DFT results

Calculations on LaPdIn2 (Cmcm) with mBEEF yield a N(E) within ~0.2 eV of E_F of 0.687 states/eV per atom. With LAK, we obtain for the zincblende BePo (110) surface (6.2 Å slab) an electron affinity of 3.6 eV. Calculations on a substitutional Hf impurity at the Ta site (Hf(Ta)) (next to 8 Nb) in trigonal Nb5Ta4 (P-3m1) (1 in every 16 substituted) with r²SCAN yield an a-axis lattice constant of 4.689 Å, a lattice parameter c of 8.560 Å, an average of the 8 shortest interatomic distances from the doping site of 2.915 Å and a change in cell volume per atom of 0.531 %. Calculations on a substitutional Te impurity at the Mg site (Te(Mg)) in lithium niobate-type TiMgO3 (1 in every 8 substituted) with BEEF-vdW yield an energy of substitution of 7.9 eV.